Computed values

We ran r2SCAN meta-GGA on an O atom (bonded to 2 In and 2 Zn; 3.69 Å from the defect) at interstitial H (charge -1; as a hydroxyl; nearest metals Zn at 2.2 Å, Zn at 2.3 Å, In at 2.5 Å, Zn at 2.7 Å and Zn at 2.9 Å) in amorphous In-Ga-Zn oxide (In:Ga:Zn = 1:1:4) (remark: such values missed their lab check; a learned potential made the glass; metals trap two of the electrons, and in HSE06 such forms are almost never as stable as charge +1; includes a lasting rearrangement of the glass) and found that its ¹⁷O NMR quadrupolar coupling parameter C_Q is 3.14 MHz and its electric field gradient asymmetry parameter is 0.81.
We ran r²SCAN-D4//ωB97X-D3(BJ) on the gas-phase ion-pair formation e⁻ + GeF4(NMe3) → GeF3(NMe3)⁺ + F⁻ + e⁻ (remark: not checked against measurements) and found that its thermodynamic energy threshold E_thr at 0 K is 8.34 eV.
When the gas-phase dissociative electron attachment e⁻ + Ni(NH2)2 → Ni(NH2)⁻ + NH2 is calculated with ωB97M-V//ωB97X-D3(BJ) (remark: not checked against measurements; a ground state's spin is unsure), the thermodynamic energy threshold E_thr at 0 K is 2.60 eV.
We ran r²SCAN+rVV10 with HSE06 band edges on a substitutional H impurity at the Se site (H_Se) in arsenic selenide (space group C2/m) (on the 4i site with 3 As neighbours at a mean 2.64 Å, with the pure elements as reservoirs) (remark: not checked against measurements) and found that its E_form (EF at midgap) is 0.86 eV and its preferred defect charge q with the electron chemical potential at mid-gap is 1 e.
We ran r²SCAN ΔSCF on HSE06 geometries on an O atom (bonded to 2 Si at 1.62 to 1.63 Å with an angle of 139°; 3.2 Å from the defect's centre; 3.5 Å into the amorphous SiO2 from the interface) at interstitial C (charge -1; spin moment 1 μB; 4.5 Å into the amorphous SiO2 from the interface) in a stack of heterostructure of SiO2 on 4H-SiC with (11-20) substrate orientation (remark: atoms' shifts narrowly missed their lab check; one small model of the interface; the mean of any spin-split line) and found that its ΔBE (O 1s, same atom, with defect minus without) is -0.32 eV.
We ran ωB97M-V/SMD//B3LYP-D4 on the aqueous cleavage of the Si-Ge bond of Si(GeH3)(OH)2-GeH3 (a cluster model of SiGe) by water (helped by HF) (3 further explicit waters, etchant at 1 mol/L, direct path with no adduct) (remark: this method missed its lab check; ωB97M-V's barriers for Ge and SiGe are far above those from measured etch rates) and found that its Gibbs free energy barrier at 25 °C (largest rise from the reactants or any preceding minimum) is 85.8 kJ mol⁻¹, its log₁₀(k_TST/s⁻¹) per bond (25 °C, [etchant] = 1 M) is -2.2 and its common logarithm of the per-bond second-order rate constant k2 in L mol⁻¹ s⁻¹ (Eyring theory, 25 °C, infinite dilution) is -2.2.
When an isolated B⁰–Cd⁰ atom pair (lowest electronic state found, classical scattering by the repulsive part of the potential, by centre-of-mass energy) is calculated with scalar-relativistic Hartree-Fock (remark: not checked against measurements), the momentum transfer cross-section σmt at a collision energy of 100 eV is 2.49 Å², the momentum transfer cross-section σmt at a collision energy of 300 eV is 1.42 Å², the momentum transfer cross-section σmt at a collision energy of 1000 eV is 0.660 Å² and the momentum transfer cross-section σmt at a collision energy of 3000 eV is 0.281 Å².
When Ti(NH2)Cl2* → Ti(NH)Cl2* + H* on N/Ti-terminated TiN(100) is calculated with harmonic transition-state theory on r²SCAN+rVV10//rev-vdW-DF2 (remark: the same calculation in rev-vdW-DF2 missed its lab check on barriers), the log10 of the forward rate constant in s⁻¹ at 200 °C is 3.8, the log10 of the forward rate constant in s⁻¹ at 300 °C is 5.3, the log10 of the forward rate constant in s⁻¹ at 400 °C is 6.4 and the lg(k_rev/s⁻¹) at 300 °C, site-normalised, unit coverages is 6.0.
We ran r2SCAN meta-GGA on a Ga atom (bonded to 4 O; 3.46 Å from the defect) at interstitial H (charge -1; as H on metal; nearest metals In at 1.8 Å, In at 2.1 Å, Zn at 2.6 Å, Ga at 3.1 Å and In at 3.2 Å) in amorphous oxide with a metal composition of In:Ga:Zn = 3:1:2 (remark: not checked against measurements; a learned potential made the glass; usually not the lowest form at this charge; without the cell's charged background, about 0.2 eV higher per unit of positive charge; with the core hole its sign may differ) and found that its Ga 1s binding energy shift without final-state effects, relative to the Ga average in the defect-free film is -0.17 eV and its Ga 1s binding energy shift without final-state effects, relative to the same atom in the absence of the defect is 0.03 eV.
We ran r2SCAN meta-GGA on an O atom (bonded to 1 In and 2 Ga; 2.76 Å from the defect) at an O vacancy (charge 0; the missing O was bonded to 2 In, 1 Ga and 1 Zn; nearest metals Ga at 1.4 Å, Zn at 1.6 Å, In at 2.5 Å, In at 2.9 Å and Ga at 3.1 Å) in reduced-density amorphous InGaZnO4 (ρ = 5.53 g cm⁻³) (remark: not checked against measurements; a learned potential made the glass; with the core hole its sign may differ) and found that its O 1s binding energy shift without final-state effects, relative to the O average in the defect-free film is 0.19 eV and its O 1s binding energy shift without final-state effects, relative to the same atom in the absence of the defect is -0.29 eV.
When BN/Al3Ti(110) (Al-terminated) is calculated with rev-vdW-DF2, the minimum bond length from adsorbed-species boron to surface titanium is 2.22 angstrom, the minimum bond length from adsorbed-species boron to surface aluminum is 2.23 angstrom, the minimum bond length from adsorbed-species nitrogen to surface aluminum is 1.92 angstrom, the minimum bond length from adsorbed-species nitrogen to surface titanium is 2.33 angstrom and the intra-adsorbate B–N bond length is 1.42 angstrom.
We ran r²SCAN-D4//ωB97X-D3(BJ) on the gas-phase dissociative electron attachment e⁻ + SiF2(NEt2) → SiF2 + NEt2⁻ (remark: not checked against measurements) and found that its thermodynamic energy threshold E_thr at 0 K is 1.52 eV.
When wurtzite AlN with Zn on 4.17% of the cation sites and Hf on 4.17% of the cation sites (stress-free, one quasi-random Al44Zn2Hf2N48 cell) is calculated with DFT-LDA (remark: the same calculation in r2SCAN+rVV10 missed its lab check), the piezoelectric coupling coefficient kt^2 is 9.2 %.
When the aqueous conversion of [In(C4H4O6)(H2O)4]⁺ (octahedral, singlet, ligand bound by 1 alcohol O and 1 carboxyl O, protonated at alcohol O and carboxyl O) to [In(C4H4O6)(H2O)3]⁺ (octahedral, singlet, ligand bound by 1 alcohol OH and 2 carboxyl O, protonated at alcohol O and coordinated alcohol O) (balanced by liquid water; ligand, in any protonation state: L-tartrate) is calculated with ωB97M-V/SMD//B3LYP-D4 with 12 explicit outer waters and a learned potential's vibrations (remark: not checked against measurements; unsure by about 10 kJ/mol), the ΔG°(25 °C) is 15.0 kJ mol⁻¹.
When an O atom (bonded to 1 In, 1 Ga and 2 Zn; 3.29 Å from the defect) at an O vacancy (charge 0; the missing O was bonded to 3 In and 1 Zn; nearest metals Zn at 1.8 Å, In at 2.1 Å, In at 2.6 Å, In at 2.7 Å and Ga at 3.1 Å) in amorphous oxide with a metal composition of In:Ga:Zn = 4:2:3 is calculated with r2SCAN meta-GGA (remark: such values missed their lab check; a learned potential made the glass), the ¹⁷O NMR quadrupolar coupling parameter C_Q is -3.99 MHz and the electric field gradient asymmetry parameter is 0.79.
When the reaction Zr* + 4 F* + 2 Si(CH3)3(OCH3)(g) → Zr vacancy + ZrF2(OCH3)2(g) + 2 SiF(CH3)3(g) at a top Zr atom (originally bonded to already come out onto the surface, 6.4 Å from its site, and has 6 F) on fluorinated monoclinic ZrO2(-111), with 18.0 F per nm² (in a rebuilt form of the surface, 1.33 nm² cell) is calculated with HSE06-D3(BJ)//r²SCAN+rVV10 (remark: r2SCAN+rVV10 missed its lab check on which materials etch; the surface has many rebuilt forms, and lower ones may exist; the surface is metastable, as it has a lower form), the ΔE_overall per atom removed is 2.17 eV.